{"formula": "tetragonal GaInCuAgTe4", "sg": "I-4, tetragonal", "xc": "HSE06", "net magnetization [μ_B/atom]": 0.00}
{"formula": "Li2AuZn", "sg": "F-43m", "xc": "r²SCAN", "net magnetization [μ_B/atom]": 0.00}
{"formula": "Fe6Ni5Rh", "sg": "Cmmm", "xc": "r²SCAN", "net magnetization [μ_B/atom]": 1.79}
{"formula": "Mg3HgTe4", "sg": "P-43m", "xc": "HSE06", "net magnetization [μ_B/atom]": 0.00}
{"formula": "tetragonal Cd4HgTe5", "sg": "I-4, tetragonal", "xc": "r²SCAN", "net magnetization [μ_B/atom]": 0.00}
{"formula": "monoclinic PdSr2O3", "sg": "C2/c, monoclinic", "xc": "HSE06", "net magnetization [μ_B/atom]": 0.00}
{"formula": "La3Cu2", "sg": "C2/m", "xc": "r²SCAN", "remark": "the magnetic order is undecided", "net magnetization [μ_B/atom]": 0.00}
{"formula": "SmMnSi", "sg": "P4/nmm", "xc": "r²SCAN+rVV10", "remark": "4f moments left out", "net magnetization [μ_B/atom]": 0.00}
{"formula": "orthorhombic La4CO3", "sg": "Cmmm, orthorhombic", "xc": "r²SCAN", "net magnetization [μ_B/atom]": 0.00}
{"formula": "rhombohedral InScS3", "sg": "R3m, rhombohedral", "xc": "vdW-DF-cx", "net magnetization [μ_B/atom]": 0.00}
{"formula": "tetragonal Ni8Fe", "sg": "I4/mmm, tetragonal", "xc": "r²SCAN", "net magnetization [μ_B/atom]": 0.96}
{"formula": "orthorhombic iron cobaltite", "sg": "Imma, orthorhombic", "measured": "Co2FeO4 (spinel, Fd-3m): saturation moment per atom = 0.143 μB", "xc": "r²SCAN", "net magnetization [μ_B/atom]": 0.29}
{"formula": "orthorhombic Tl2Li2GeTe4", "sg": "Ibam, orthorhombic", "xc": "r²SCAN+rVV10", "net magnetization [μ_B/atom]": 0.00}
{"formula": "cadmium tin diphosphide chalcopyrite", "xc": "r²SCANh", "net magnetization [μ_B/atom]": 0.00}
{"formula": "tetragonal Ga4SiSb2Te", "sg": "I-42m, tetragonal", "xc": "r²SCAN+rVV10", "net magnetization [μ_B/atom]": 0.00}
{"formula": "orthorhombic Sn5Sr3", "sg": "Cmcm, orthorhombic", "xc": "r²SCAN", "net magnetization [μ_B/atom]": 0.00}
{"formula": "hexagonal InAuYb", "sg": "P-62m, hexagonal", "xc": "r²SCAN", "net magnetization [μ_B/atom]": 0.00}
{"formula": "Mn3O2F4", "sg": "P42/mnm", "xc": "r²SCAN+U", "net magnetization [μ_B/atom]": 0.00}
{"formula": "LaC", "sg": "I4/mmm", "xc": "r²SCAN", "net magnetization [μ_B/atom]": 0.48}
{"formula": "Fe8Co2Ga", "sg": "R3m", "xc": "r²SCAN", "net magnetization [μ_B/atom]": 2.27}
{"formula": "tetragonal Ir2V", "sg": "I41/amd, tetragonal", "xc": "r²SCAN", "net magnetization [μ_B/atom]": 0.14}
{"formula": "ScAl2B6", "sg": "Pbam", "xc": "r²SCAN", "net magnetization [μ_B/atom]": 0.00}
{"formula": "monoclinic barium tetrafluoroborate", "sg": "C2/m, monoclinic", "xc": "r²SCAN", "net magnetization [μ_B/atom]": 0.00}
{"formula": "monoclinic rubidium tantalate", "sg": "C2/m, monoclinic", "xc": "r²SCAN", "net magnetization [μ_B/atom]": 0.00}